First-principles data

| Compound | Space group | System | Functional | Remark | Result |
|---|---|---|---|---|---|
| molybdenum monocarbide (MoC) | P-6m2 | vacancy-mediated migration of Si, substitutional on the C site, paired with V_C | DFT (r2SCAN) | - | QTAIM (Bader) net atomic charge of Si at the saddle point 0.16 e; Si magnetic moment at the saddle point 0 μB; defect relaxation volume in the saddle-point configuration 11.2 Å3; closest Si-Mo contact in the saddle-point configuration 2.31 Å; closest Si-C contact in the saddle-point configuration 2.85 Å |
| Si(111) surface with each topmost Si atom capped by one OH | - | surface Si atom (bonded to 3 Si, and to C of the adsorbate; 1.6 Å below the adsorbate-free surface's top heavy atom) beside reacted InMe3 (split into C2H7InO (with OH from the slab, with no bond to the surface) and CH3 (on Si)), surface concentration Γ = 0.87 nm⁻² | r²SCAN on r²SCAN+rVV10 geometries | an idealized termination; other products may be lower | Bader charge on Si in the ground state 0.79 e; final-state Bader charge of Si, including the core-hole charge -0.74 e |
| OH/H-terminated Si0.5Ge0.5(100) (OH on Si and H on Ge of each dimer, alternating sides along the row) | - | surface Si atom (bonded to O and 2 Si, and to F of the adsorbate; 1.5 Å below the adsorbate-free surface's top heavy atom) beside reacted NF3 (split into F2N (on Ge) and F (on Si)), surface concentration Γ = 0.82 nm⁻² | r²SCAN on r²SCAN+rVV10 geometries | one random arrangement of the alloy; other products may be lower | Bader charge on Si in the ground state 1.55 e; final-state Bader charge of Si, including the core-hole charge 0.87 e |
| clean NiSi(010) (Pnma setting, b the shortest axis) | - | Si atom (bonded to 4 I, and to Si of the surface) of intact adsorbed SiI4, surface concentration Γ = 0.89 nm⁻² | r²SCAN on r²SCAN+rVV10 geometries | the thin slab distorts; the surface is metastable, as it has a lower form; partly dissociated, with a bond stretched by over 18%; at best metastable, as a reacted form is lower | Bader charge on Si in the ground state 0.82 e; final-state Bader charge of Si, including the core-hole charge 0.02 e; adsorbate Bader electron gain in the core-hole state (overstates charge transfer) 1.16 |
| (0001) face of wurtzite-structure ZnO after hydroxylation, carrying 5.6 OH bridges per nm² | - | Si atom (in Cl5Si2; bonded to 3 Cl and Si) of reacted Si2Cl6 (split into Cl5Si2 (on O) and Cl (on Zn)), surface concentration Γ = 0.92 nm⁻² | r²SCAN on r²SCAN+rVV10 geometries | the slab has an unscreened polarization field; other products may be lower | Bader charge on Si in the ground state 1.88 e; final-state Bader charge of Si, including the core-hole charge 1.32 e; adsorbate Bader electron gain in the core-hole state (overstates charge transfer) 0.18 |
| 4H-silicon carbide | P63mc | Pd incorporated on the Si sublattice, 4H polytype, charge +2, on the Si site with 4 C at 1.89 to 1.90 Å, atom: Si with 4 C at 1.87 to 1.90 Å, 3.1 Å from the defect | DFT (r2SCAN) | - | ground-state Bader charge of Si 2.72 e; change in Si Bader charge relative to the perfect crystal -0.01 e |
| bare (010) face of beta-Ga2O3 | - | Si atom (in SiH2; bonded to 2 H, and to 2 O of the surface) of reacted SiH2I2 (split into SiH2 (on O) and 2 × I (on Ga)), surface concentration Γ = 0.73 nm⁻² | r²SCAN on r²SCAN+rVV10 geometries | the surface is metastable, as it has a lower form; other products may be lower | Bader charge on Si in the ground state 2.92 e; final-state Bader charge of Si, including the core-hole charge 2.50 e; adsorbate Bader electron gain in the core-hole state (overstates charge transfer) 0.47 |
| pristine tantalum (110) substrate | - | Si atom (in ClH2Si; bonded to 2 H and Cl, and to 3 Ta of the surface) of the adsorbed product of the step SiH2Cl2 → SiH2Cl* + Cl*, surface concentration Γ = 0.81 nm⁻² | r²SCAN on r²SCAN+rVV10 geometries | the product may have lower forms | Bader charge on Si in the ground state 1.09 e; final-state Bader charge of Si, including the core-hole charge 0.22 e; adsorbate Bader electron gain in the core-hole state (overstates charge transfer) 1.05 |